Ag substituting for one Ir atom at a depth of 0.3 Å in Al/Ir-terminated IrAl(110) by BEEF-vdW on rescaled rev-vdW-DF2 geometries (remark: the same calculation in rev-vdW-DF2 missed its lab check on pure metals) → E_sub (Ag replacing Ir, solid Ag and Ir as references) 0.84 eV, segregation energy E_seg with respect to the same type of site at a depth of 4.4 Å (negative if this site is favoured) -1.52 eV
a-SiO2 slab with 4.1 surface OH per nm², bis(2,4-dimethylpentadienyl)ruthenium adsorbed on a full inhibitor layer of acetic acid (bound by AcOH + OH* → C2H3O2* + H2O; 3.4 per nm²), less one molecule per cell,, supercell area of 1.45 nm² by r2SCAN+rVV10 (remark: not checked against measurements; one patch of a glass that a learned potential made; the slab has a lower form) → molecular ΔE_ads (negative for binding) -0.77 eV
tetragonal MgF2 (magnesium fluoride) (P4_2/mnm), (1 0 0) surface plane, rutile structure, 18.4 Å thick slab, F-terminated on both sides, relaxed in a (1×1) surface cell, cleaved between atomic planes 0.49 Å apart, F atom 2.41 Å below the topmost atom by r2SCAN → atomic displacement along the outward surface normal from the bulk-truncated position -0.04 Å, lateral displacement relative to the bulk-terminated position 0.04 Å, Bader effective charge Q -0.86 e, closest F-Mg contact 1.943 Å
Mo(110), with half a layer of O in threefold hollows (2×1), C atom (bonded to H, 2 C and Mg; C-C 1.41 to 1.42 Å, C-Mg 2.48 Å; one of 5 alike) of intact adsorbed MgCp2, coverage 0.89 per nm² by RPBE ΔSCF on r2SCAN+rVV10 geometries (remark: its lab check passed, but had no case like this; partly dissociated, with a bond stretched by over 18%) → C 1s core-level binding energy relative to E_F (calibrated against one experimental peak) 283.77 eV